{"compound": "amorphous In-Ga-Zn oxide (In:Ga:Zn = 1:4:1)", "system": "O atom (bonded to 1 In, 2 Ga and 1 Zn at 1.86 to 2.31 Å), defect-free, quenched sample 4", "method": "HSE06 on r2SCAN geometries", "remark": "such values missed their lab check; a learned potential made the glass", "quadrupole coupling C_Q of ¹⁷O [MHz]": -3.59}
{"compound": "amorphous oxide of In and Ga in the atomic ratio 1:5", "system": "O atom (bonded to 1 In and 2 Ga; 3.74 Å from the defect) at interstitial H (charge +1; as a hydroxyl; nearest metals Ga at 2.4 Å, Ga at 2.6 Å, Ga at 2.9 Å, Ga at 2.9 Å and In at 3.1 Å)", "method": "HSE06 on r2SCAN geometries", "remark": "such values missed their lab check; a learned potential made the glass; includes a lasting rearrangement of the glass", "quadrupole coupling C_Q of ¹⁷O [MHz]": 5.03}
{"compound": "amorphous oxide of In and Ga in the atomic ratio 1:2", "system": "O atom (bonded to 2 In and 2 Ga; 3.92 Å from the defect) at interstitial H (charge -1; as a hydroxyl; nearest metals Ga at 2.4 Å, In at 2.8 Å, Ga at 2.9 Å, Ga at 3.1 Å and Ga at 3.4 Å)", "method": "r2SCAN", "remark": "such values missed their lab check; a learned potential made the glass; metals trap two of the electrons, and in HSE06 such forms are almost never as stable as charge +1", "quadrupole coupling C_Q of ¹⁷O [MHz]": 1.75, "field-gradient asymmetry η": 0.87}
{"compound": "amorphous oxide with a metal composition of In:Ga:Zn = 2:3:1", "system": "O atom (bonded to 2 Ga and 1 Zn at 1.87 to 1.94 Å), quenched, defect-free, sample ID 4", "method": "HSE06 on r2SCAN geometries", "remark": "such values missed their lab check; a learned potential made the glass; the sign means little, as η is near 1", "quadrupole coupling C_Q of ¹⁷O [MHz]": 5.55}
{"compound": "amorphous oxide of Ga and Zn in the atomic ratio 1:1", "system": "O atom (bonded to 1 Ga and 2 Zn; 3.73 Å from the defect) at interstitial H (charge -1; as a hydroxyl; nearest metals Zn at 2.4 Å, Ga at 2.5 Å, Ga at 2.6 Å, Zn at 2.6 Å and Ga at 2.9 Å)", "method": "r2SCAN", "remark": "such values missed their lab check; a learned potential made the glass; metals trap two of the electrons", "quadrupole coupling C_Q of ¹⁷O [MHz]": 5.09, "field-gradient asymmetry η": 0.58}
{"compound": "amorphous oxide of In and Ga in the atomic ratio 2:1", "system": "O atom (bonded to 2 In and 1 Ga; 2.93 Å from the defect) at an O vacancy holding one H (charge +1; as H on metal; the missing O was bonded to 1 In and 2 Ga; nearest metals Ga at 1.8 Å, Ga at 2.0 Å, In at 2.6 Å, In at 3.3 Å and In at 3.3 Å)", "method": "HSE06 on r2SCAN geometries", "remark": "such values missed their lab check; a learned potential made the glass", "quadrupole coupling C_Q of ¹⁷O [MHz]": 6.35}
{"compound": "amorphous In-Ga-Zn oxide (In:Ga:Zn = 3:2:1)", "system": "O atom (bonded to 2 In and 1 Ga; 3.87 Å from the defect) at interstitial H (charge +1; as a hydroxyl; nearest metals In at 2.6 Å, In at 2.6 Å, Ga at 2.6 Å, Ga at 2.7 Å and In at 3.0 Å)", "method": "HSE06 on r2SCAN geometries", "remark": "such values missed their lab check; a learned potential made the glass", "quadrupole coupling C_Q of ¹⁷O [MHz]": 5.57}
{"compound": "amorphous Ga-Zn oxide (Ga:Zn = 5:1)", "system": "O atom (bonded to 2 Ga and 1 Zn; 1.94 Å from the defect) at interstitial H (charge -1; as a hydroxyl; nearest metals Ga at 2.5 Å, Zn at 2.5 Å, Ga at 2.6 Å, Ga at 2.7 Å and Ga at 2.9 Å)", "method": "r2SCAN", "remark": "such values missed their lab check; a learned potential made the glass; metals trap two of the electrons", "quadrupole coupling C_Q of ¹⁷O [MHz]": 5.02, "field-gradient asymmetry η": 0.51}
{"compound": "amorphous oxide of In and Ga in the atomic ratio 1:1", "system": "O atom (bonded to 3 In and 1 Ga; to 2 In and 2 Ga without the defect; 4.00 Å from the defect) at an O vacancy with one H 3.2 Å away (charge -1; as H on metal; the missing O was bonded to 1 In and 2 Ga; the metals nearest to the vacant site are In at 1.7 Å, Ga at 1.7 Å, Ga at 2.2 Å, Ga at 2.6 Å and Ga at 3.5 Å)", "method": "r2SCAN", "remark": "such values missed their lab check; a learned potential made the glass; metals trap two of the electrons, and in HSE06 such forms are almost never as stable as charge +1; includes a lasting rearrangement of the glass", "quadrupole coupling C_Q of ¹⁷O [MHz]": 1.99, "field-gradient asymmetry η": 0.70}
{"compound": "non-crystalline Ga2O3", "system": "O atom (bonded to 3 Ga at 1.82 to 2.18 Å), quenched, defect-free, sample ID 7", "method": "r2SCAN", "remark": "such values missed their lab check; a learned potential made the glass; the sign means little, as η is near 1", "quadrupole coupling C_Q of ¹⁷O [MHz]": 5.14, "field-gradient asymmetry η": 0.97}
{"compound": "amorphous oxide of In and Zn in the atomic ratio 1:3", "system": "O atom (bonded to 1 In and 3 Zn; to 2 In and 2 Zn without the defect; 3.86 Å from the defect) at interstitial H (charge -1; as a hydroxyl; nearest metals Zn at 2.4 Å, Zn at 2.9 Å, In at 2.9 Å, Zn at 2.9 Å and In at 3.0 Å)", "method": "HSE06 on r2SCAN geometries", "remark": "such values missed their lab check; a learned potential made the glass; it may ionize in a larger cell; metals trap two of the electrons, and in HSE06 such forms are almost never as stable as charge +1; includes a lasting rearrangement of the glass; the sign means little, as η is near 1", "quadrupole coupling C_Q of ¹⁷O [MHz]": 3.28}